First-principles data

Sc2LuAlO6 (space group P-6m2); DFT-r2SCAN; electron effective mass 0.60 m_e
ordered In0.5Sc0.5N (space group No. 156); DFT-PBEsol; electron effective mass 0.20 m_e
GaN3Y2 (space group No. 139); DFT-PBE; electron effective mass 0.25 m_e
F4MgMn (space group No. 65); RPBE; electron effective mass 0.51 m_e
HfO4Sn (space group No. 88), at 8 GPa; DFT-PBEsol; electron effective mass 0.39 m_e
Cs3AgO (space group P63/mmc), -2% biaxial strain in the (10-10) plane; DFT-PBEsol (remark: doubtful); electron effective mass 0.54 m_e
beta-NaS, at 6 GPa; PBE+D3(BJ); electron effective mass 0.57 m_e
Ba2ZrHfO6 (space group P4/mmm); DFT-PBE; electron effective mass 0.51 m_e
ordered Zr0.25Ti0.75O2 (space group No. 21); GFN1-xTB (tight binding) (remark: doubtful); electron effective mass 1.25 m_e
ScInGa2O6 (space group R3), -1% biaxial strain in the (0001) plane; DFT (LDA); electron effective mass 0.31 m_e
ordered Sn0.25Si0.75C (space group No. 215); DFT-PBE; electron effective mass 0.56 m_e
Al5Sb4Bi (space group R3m); DFT (LDA); electron effective mass 0.32 m_e
ordered Ge0.25Si0.75O2 (space group No. 5), (001) biaxial strain, ε = -0.8%; PBE+D3(BJ); electron effective mass 0.57 m_e
ordered Ga0.25Al0.75N (space group No. 6); DFT-r2SCAN; electron effective mass 0.29 m_e
Ga2Al3Sb5 (space group Cm); PBEsol+D3; electron effective mass 0.04 m_e
ordered In0.5Al0.5P (space group No. 160), (0001) biaxial strain, ε = -1%; vdW-DF-cx; electron effective mass 0.36 m_e
LiS3Sb (space group No. 161); DFT-PBE (remark: doubtful); electron effective mass 0.59 m_e
C2PtRb2 (space group No. 164); DFT-PBEsol; electron effective mass 0.29 m_e
BaSrF4 (space group P4/mmm); TPSS; electron effective mass 0.55 m_e
Al2BaO6Sn (space group No. 155), at 5 GPa; DFT-PBEsol (remark: doubtful: the gap is so narrow that the bands may be inverted); electron effective mass 0.19 m_e
Ba3O7Ti2 (space group No. 42), (001) biaxial strain, ε = +2%; DFT-PBE; electron effective mass 0.98 m_e
Br3KSr (space group No. 127); DFT-PBE; electron effective mass 0.39 m_e
Cd5PbS2Se4 (space group No. 8), -1.5% [010] uniaxial strain; DFT-PBEsol; electron effective mass 0.20 m_e
HfSSe (space group No. 12); RPBE (remark: doubtful); electron effective mass 0.44 m_e